Crystal & System & Functional & Remark & Single-point removal energy of neutral SiHF with no geometry optimization [eV] \\
\hline
H-terminated Si(100)-(2×1) (one H per dimer atom) after addition of 0.8 HF per nm² & recoil ejection of SiHF from the surface, T = 0 K, supercell area 1.18 nm², outward normal recoil of the whole SiHF species, with its Si atom 1.34 Å deeper than the topmost atom and 2 Si–Si bonds to the surface & RPBE on r2SCAN geometries & the same calculation in r2SCAN missed its lab check on differences between elements' cohesive energies & 3.70 \\